Calculated properties

| crystal | space group | system | theory | remark | result |
|---|---|---|---|---|---|
| V-Fe-Pt compound V2FePt6 | #189 | - | LDA | not the ground state | theoretical energy band gap 0.00 eV |
| Nb-Mo-Ir-Al compound NbMoIr4Al2 | #123 | - | GGA-PBEsol | - | mean atomic volume 14.2 Å^3/atom |
| MgCd4S2Se3 | Cm | neutral S vacancy (next to 4 Cd), 30-atom cell, from the pure elements | GGA-PBEsol | doubtful: it relaxed to a cell whose proportions differ from the given one's by over 8% | defect formation enthalpy ΔH_f 2.74 eV |
| Y2Ni4ZnAs3 (yttrium nickel zinc arsenide) | #115 | neutral V_Y center, 30-atom host supercell | HISS | - | DOS within ~0.4 eV of E_F 0.362 states/eV per atom |
| Ta3NbW8 | P3m1 | neutral W vacancy (site 1 of 8), 36-atom cell, from the pure elements | r2SCAN+rVV10 | doubtful: it includes the strain energy of another functional's geometry | defect formation enthalpy ΔH_f 4.37 eV |
| La-Rh-Au compound La2Rh2Au | #10 | - | HSE | - | theoretical energy band gap 0.00 eV |
| ZnGa2S2TeSe | #1 | - | GGA-PBEsol | - | electron effective mass 0.16 m₀ |
| V4AuC2S | #187 | - | BEEF-vdW | - | DOS within ~0.4 eV of E_F 0.701 states/eV per atom |
| NaMn3O6 (sodium manganese oxide) | #12 | F_O center (site 1 of 2), 1/18 substitution | r2SCAN+rVV10 | doubtful: the cells may differ in a second way, such as a distortion that only some of them made, so their differences needn't come from the stated change | net spin magnetic moment per cell 29 μ_B; highest spin magnetic moment among all atomic sites 3.437 μ_B |
| BaMg2Ti2O7 (barium magnesium titanium oxide) | #35 | - | r²SCAN | doubtful | hole eff. mass (directional harmonic avg.) 1.593 m₀ |
| LiRhSe2 | P-3m1 | - | SCAN | - | E_onset (α = 10 μm⁻¹) 1.244 eV; 589 nm reflectivity 45.60 %; imaginary refractive index (589 nm) 2.084; real part of the complex refractive index at 193 nm 2.179 |
| SrP4 (strontium phosphide) | #2 | - | r2SCAN0 | - | theoretical largest energy gap near the Fermi level 1.658 eV; theoretical highest occupied to lowest unoccupied eigenvalue gap 1.658 eV |
| CuZn3InS5 (copper zinc indium sulfide) | #1 | - | DD-r2SCANH | - | theoretical largest energy gap near the Fermi level 2.544 eV; theoretical highest occupied to lowest unoccupied eigenvalue gap 2.544 eV |
| InGa2Al3P6 | P3m1 | neutral Al vacancy (site 3 of 3), 48-atom cell, from the pure elements | PBEsol+D3(BJ) | doubtful: it includes the strain energy of another functional's geometry | defect formation enthalpy ΔH_f 4.78 eV |
| Au-In compound AuIn | #194 | (10-10) facet, 7.4 Å thick | r²SCAN | - | nearest-neighbor distance averaged over all atoms 2.785 Å; distance between the top and bottom atomic planes of the slab 5.713 Å; minimum distance between any two atoms 2.784 Å |
| InGa7P8 (indium gallium phosphide) | #160 | Si_Ga center (site 3 of 7), 1/21 substitution | r2SCAN+D3(BJ) | - | theoretical largest energy gap near the Fermi level 1.118 eV; theoretical highest occupied to lowest unoccupied eigenvalue gap 0.000 eV |
| Cs2TaF2Br4 | C2/m | (110) surface, 6.1 Å film | r2SCAN+rVV10+SOC | - | DOS within ~0.2 eV of E_F 0.566 states/eV per atom |
| Mg-Sc-Ag compound MgSc4Ag | - | thin (101)-oriented layer, film thickness ~13 Å | HSE | - | DOS within ~0.2 eV of E_F 1.013 states/eV per atom |
| In3AlN3As | #156 | Sn_As center, 1/4 substitution | MS1 | - | DOS within ~0.4 eV of E_F 0.111 states/eV per atom |
| In2Ga4As3Sb3 | P31m | Pb substituting for In, 1 in 6 | GAM | doubtful | net spin magnetic moment per cell 0.470 μ_B; highest spin magnetic moment among all atomic sites 0.046 μ_B |
| Ta-Sn compound TaSn2 | #70 | (100) facet, 8.4 Å thick | GGA-PBEsol | - | γ_surf 1.56 J m⁻² |
| Pd-Cu-Al compound Pd4CuAl3 | #123 | (110) facet, 8.6 Å thick | r²SCAN | - | work function Φ 4.74 eV |
| Si2GeSn | #1 | neutral Ge_Si center (next to 3 Ge and 1 Sn), 32-atom cell, μ_i = μ_i(pure element) | HSE | doubtful: it includes the strain energy of another functional's geometry | defect formation enthalpy ΔH_f -0.12 eV |
| Sr-Mg-Ni compound SrMg11Ni | #2 | neutral N_i center, 26-atom cell, μ_i = μ_i(pure element) | vdW-DF2 | - | defect formation enthalpy ΔH_f -1.56 eV |